SevenNet-l3i5 (machine-learned potential) run on Hf2Fe7 in C2/m, neutral Fe vacancy (site 3 of 3), 36-atom cell, Hf-rich finished: energy of formation = 1.1 eV
SOGGA run on Fe2Pt5Ni5 in #12, neutral V_Ni (next to 4 Ni and 8 Pt), 36-atom cell, from the pure elements (remark: doubtful: it includes the strain energy of another functional's geometry) finished: energy of formation = 1.7 eV
r2SCAN+D3(BJ)-ATM run on BaSr2Zn in #12, neutral O_i, 32-atom cell, from the pure elements finished: energy of formation = -5.5 eV
GAM run on Ti4Pt4GeSi3 in #121, neutral Ti_Pt, 24-atom cell, from the pure elements finished: energy of formation = 4.4 eV
DFT (PBEsol) run on Hf4ZnAlN2 in #187, neutral V_Al, 32-atom cell, from the pure elements finished: energy of formation = 3.3 eV
HSE06 hybrid DFT run on YNi11Si in #12, neutral N_i, 26-atom cell, from the pure elements (remark: doubtful: it includes the strain energy of another functional's geometry) finished: energy of formation = 0.7 eV
r2SCAN meta-GGA run on TiW2NbO8 in #47, neutral V_W (site 2 of 2), 36-atom cell, from the pure elements finished: energy of formation = -0.6 eV
PET-OMAD-S (machine-learned potential) run on Sr8ZnBi5 in #82, neutral Sr_i, 28-atom cell, from the pure elements (remark: doubtful: a label or description may not fit the structure that was computed) finished: energy of formation = 1.1 eV